Ir2Ga5 [C2/c] | r2SCAN meta-GGA | volume: 16.2 A^3/atom